| Compound | Symmetry | Case | Method | Remark | Result | experiment |
|---|---|---|---|---|---|---|
| product complex of the gas-phase protolysis MoCp(CO)2(NO) + N2H4 → Mo(NH2NH)(CO)2(NO) + CpH | - | singlet state | PBE0-D3(BJ)//ωB97X-D3(BJ) | not checked against measurements | enthalpy at 298 K relative to the separated reactants 82.3 kJ/mol | - |
| host-atom diffusion in bulk Ru | - | - | DFT (r2SCAN) | this method missed its lab check | formation energy of the Ru vacancy 2.89 eV; formation energy of the Ru self-interstitial 8.69 eV | - |
| a shorted capacitor of tetragonal (P4mm) BaTiO3 (001) between Cr(001) electrodes | - | 17 cation planes thick, ending in TiO2, bcc Cr strained to fit the film, abrupt single-domain model | PBEsol with a finer k-mesh on r2SCAN+rVV10 geometries | the same calculation in r2SCAN+rVV10 missed its lab check; sensitive to spin; carriers spilled into the film in r2SCAN+rVV10, so barriers and fields reflect a pinned band edge, not the interface; includes any change in the interface's bonding | change in the electron barrier on polarization switching (pointing away from the electrode minus toward it) 0.52 eV | - |
| a single Mo adatom on two layers of pseudomorphic Nb on W(110) | - | - | RPBE | the same calculation in r2SCAN+rVV10 missed its lab check on metal adatoms; the added element's arrangement is assumed | adsorption energy from the free atom (negative if bound) -3.719 eV | - |
| interstitial hydrogen close to the interface of SiO2 with the (1-100) face of 4H-SiC | - | 2.9 Å into the 4H-SiC from interface 1, bonded to 1 C + 1 Si at charge +1, bonded to 3 Si at charge -1 | hybrid DFT (HSE06) | one site in one model; its depth differs with its charge; this method missed its lab check; includes rebonding | mass-weighted displacement ΔQ between the charge states (+1/-1) 4.9 amu^½ Å | - |
| bare monoclinic HfO2(001) | - | etch step CH2F2(g) → CH2F (on 1 Hf and 1 O) + F (on 2 Hf) (CH2F2 breaking its C-F bond), 1.06 nm² cell | transition-state theory on RPBE//r2SCAN+rVV10 | not checked against measurements; the surface is metastable, as it has a lower form | log10 of the rate of crossing the barrier in s⁻¹ (from the gas at 1 Torr, per free site, 25 °C) -18.5; log10 of the rate of crossing the barrier in s⁻¹ (from the gas at 1 Torr, per free site, 250 °C) -10.0; log10 of the rate of crossing the barrier in s⁻¹ (from the gas at 1 Torr, per free site, 600 °C) -5.2 | - |
| tetragonal V5Si3 | - | - | rev-vdW-DF2 | - | formation energy -0.56 eV per atom | formation enthalpy = -393 kJ/mol, or -0.509 eV/atom (298 K) |
| HfO2/SiO2 on Si(110) | - | mean line of the regular Si atoms inside the amorphous SiO2 on the channel's upper face in a stack | PBEsol on HSE06 geometries | one small model of the interface; the frozen core made Si's shifts 12% too large in test molecules | standard deviation over atoms of the initial-state Si 2p shift 0.20 eV | - |
| β-Si3N4(0001) with 6.0 F and 6.0 NH per nm² | - | recoil ejection of H from the surface, H recoil perpendicular to and away from the surface, site 0.45 Å below the outermost atom, 1 H–N surface bond, cell area 1.50 nm², 0 K | PBEsol on r2SCAN geometries | not checked against measurements | frozen-atom removal energy (to take neutral H far away with every atom frozen) 5.14 eV | - |
| dissociation of adsorbed SiH3SiH2SiH2 into adsorbed SiH3SiH2 and SiH2 on the Si-terminated Mo3Si(110) surface | - | - | rev-vdW-DF2 | not checked against measurements; an adsorbate has partly split | reaction energy (each species adsorbed separately) -0.96 eV | - |
| gas-phase dissociative electron attachment e⁻ + SiMe(OH) → SiMe⁻ + OH | - | - | ωB97M-V//ωB97X-D3(BJ) | not checked against measurements | thermochemical threshold energy at 0 K 4.60 eV | - |
| Ag in place of one Pd atom 4.5 Å below the Pd(111) surface | - | - | r2SCAN+rVV10 on rescaled rev-vdW-DF2 geometries | the same calculation in rev-vdW-DF2 missed its lab check on pure metals | substitution energy (Ag taken from solid Ag, Pd returned to solid Pd) -0.07 eV | - |
| Ge | - | Pd interstitial, at the energy minimum of the migration path | DFT (r2SCAN) | this method missed its lab check | relaxation volume (charge 0) 15.2 Å³ | - |
| gas-phase reaction AlH(CH3)F → AlHF + CH3 | - | - | a collision-limit estimate on ωB97M(2)//PBE0-D3(BJ) with Lindemann falloff | not checked against measurements | log10 of an upper bound on the rate constant in s⁻¹ (300 °C, in 100 Pa of N2) -15.1 | - |
| a-SiO2 (4.1 OH/nm²) | - | reaction O-[C3H9Si]* + MoOF4 → O-MoOF3* + [C3H9Si]F at a full inhibitor layer of (dimethylamino)trimethylsilane (bound by SiMe3(NMe2) + H* → SiC3H9* + C2H7N; 2.8 per nm²), less one molecule per cell,, supercell area 1.45 nm², p_gas = 10 Pa | transition-state theory on r2SCAN+rVV10 | not checked against measurements; one patch of a glass that a learned potential made; the slab has a lower form; with estimated vibrations | log10 of the net rate per site in s⁻¹, ignoring competing reactions (250 °C) -7.3; log10 of the net rate per site in s⁻¹, ignoring competing reactions (400 °C) -5.7; log10 of the net rate per site in s⁻¹, ignoring competing reactions (550 °C) -4.6 | - |
| 180° domain wall on the (31-40) plane in wurtzite BN | - | IDB* wall with one kink per 3.5 unit cells, moving by kink propagation | LDA on r2SCAN+rVV10 geometries | not checked against measurements | wall energy 964.3 mJ/m²; barrier for the whole wall to move one step 475.0 mJ/m² | - |
| missing O atom at the (100) 180° domain wall of ferroelectric orthorhombic Hf0.5Zr0.5O2 (space group Pca2₁) | - | one defect of charge +2 per 51 Å² of wall, located at (0.25, 0.25, 0.25) of the non-polar parent cell, 4-coordinate oxygen site, cation species alternating plane by plane along c, tetragonal pattern conserved, polar layers in registry | r2SCAN on r2SCAN+rVV10 geometries | not checked against measurements; the periodic cell distorts the wall's potential step; uncorrected for its images' field, which can attract the wall | size of its energy difference between the two domains 0.045 eV | - |
| Li2AgIn | F-43m, #216 | after r2SCAN structural relaxation | LAK | - | mean Fermi velocity 11.7 ×10⁵ m/s | - |
| tetragonal GeO2 | - | complex formed by a N-on-O substitution and a H interstitial, charge +1, spin 1/2, about Cs symmetry, nucleus: N with 3 Ge at 1.90 to 1.95 Å, part of the defect and with the most spin | hybrid DFT (HSE06) | - | net p spin on the atom (in its PAW sphere) 0.589 electrons | - |
| 1-methoxy-2-methyl-2-propanol adsorbed on bare Cu(111) | - | molecularly adsorbed at 1.14 per nm² | r2SCAN+rVV10 | - | deformation energy of the surface 0.04 eV; deformation energy of the adsorbate 0.03 eV; interaction energy of the deformed adsorbate and surface -0.98 eV; nonlocal dispersion term of the adsorption energy -0.50 eV | - |
| C at the Σ13(510)[001] symmetric tilt GB in bcc Mo | - | at interstitial sites, 3.95 atoms nm⁻² of solute | PBEsol + Landauer transport | the same calculation in r2SCAN missed its lab check on pure metals' clean boundaries; may not be converged | specific resistance added to the clean boundary's 0.252 fΩ m²; specific resistance 0.812 fΩ m²; mean electron reflection probability 50.8 %; Landauer conductance per area 0.6258 ×10¹⁵ S/m² | - |
| Si(100)-(2×1), with one H on each dimer atom | - | band of the rock of CH3 bonded to C (mixed with the C-C stretch of CH3 bonded to C; the higher in wavenumber of 2 such; one mode per cell) at the reacting site after the step Si-H* + Hf(NEtMe)4 → Si-NEtMe* + HfH(NEtMe)3, 1.2 nm² cell | r2SCAN+rVV10 | the product may have lower forms | share of the named motion in the band 32 % | - |
| m-phase HfO2(001) on an amorphous SiO2 layer | - | Hf atom (bonded to 6 O at 2.07 to 2.33 Å; 2.0 Å from the defect's centre; 1.4 Å into the monoclinic HfO2 from the interface) at an O vacancy (charge 0; 1.5 Å into the monoclinic HfO2 from the interface) in a stack | PBEsol ΔSCF on HSE06 geometries | atoms' shifts narrowly missed their lab check; one small model of the interface; the frozen core made Hf's shifts 21% too large in test molecules | core-level Hf 4f binding-energy shift (relative to the same atom without the defect) -0.36 eV; initial-state part of the Hf 4f shift (relative to the same atom without the defect) 0.14 eV; final-state (screening) part of the Hf 4f shift (relative to the same atom without the defect) -0.50 eV | - |
| In-site Sn with added H close to the a-HfO2/a-In2O3 interface | - | 3.0 Å into the a-In2O3 from interface 1 | hybrid DFT (HSE06) | one site in one model | net spin moment (charge state +3) 1 μB; largest Hirshfeld spin of one atom, on O (charge state +3) 0.71 μB | - |
| AlN | - | Ru-on-Al substitution, lowest-energy configuration for each charge state | DD-r2SCAN | not checked against measurements | transition level above valence band (+1/0) 3.17 eV; pressure coefficient of the transition level's height above the valence band (+1/0) 7 meV/GPa; pressure coefficient of the transition level's depth below the conduction band (+1/0) 36 meV/GPa | - |
| single gas-phase pair of neutral Ar and Co atoms | - | lowest state found, classical two-body scattering using the repulsive portion of V(R), COM collision energy | scalar-relativistic ωB97M-V | not checked against measurements | momentum-transfer cross section (at 100 eV) 3.06 Å²; momentum-transfer cross section (at 300 eV) 1.80 Å²; momentum-transfer cross section (at 1000 eV) 0.958 Å²; momentum-transfer cross section (at 3000 eV) 0.456 Å² | - |
| Ti adatom on a free-standing 1H-MoSe2 monolayer with two neighbouring V_Se2 column vacancies, top and bottom Se missing in each | - | saddle-point geometry for through-sheet diffusion | r2SCAN+rVV10 | - | deformation energy of the sheet 1.85 eV | - |
| S substituting for Si at the (101) twin boundary in MnP-type NiSi | - | 0.99 solute atoms per nm² | r2SCAN + Landauer transport | this method missed its lab check on pure metals' clean boundaries; a lower structure may exist; may not be converged | specific resistance added to the clean boundary's -0.080 fΩ m²; specific resistance 1.60 fΩ m²; mean electron reflection probability 49.9 %; Landauer conductance per area 0.3126 ×10¹⁵ S/m² | - |
| 2H-WS2 | P6_3/mmc, #194 | La-on-W substitution | r2SCAN+rVV10 with HSE06 band edges | the carriers may be the host's own; not converged with the cell's size; less sure for a partly filled d or f shell; this method missed its lab check | transition level above valence band (0/-1) 0.41 eV; transition level below conduction band (0/-1) 1.17 eV; transition level above valence band (-1/-2) 0.77 eV; transition level below conduction band (-1/-2) 0.81 eV | - |
| wz-GaN:Ca,Ti with 16.7% Ca and 16.7% Ti as percentages of all cation sites | - | (0001) epitaxial film, +2% biaxial strain, alloy modeled by one Ga32Ca8Ti8N48 SQS | DFT (LDA) | the same calculation in r2SCAN+rVV10 missed its lab check | optical permittivity perpendicular to c 6.63; optical permittivity along c 6.74 | - |
| the gas-phase dissociative electron attachment e⁻ + SiS → Si⁻ + S | - | - | B2GP-PLYP-D3(BJ)//ωB97X-D3(BJ) | not checked against measurements | thermochemical threshold energy at 0 K 4.93 eV | - |
| HfF4(100) with one added HfF4 unit | - | reaction Hf(HCOO)* + 3 F* → HfF3(HCOO)(g) at the added Hf atom (originally bonded to 6 F), 1.52 nm^2 surface supercell | r2SCAN+rVV10 | not checked against measurements | desorption energy of the etch product 2.83 eV | - |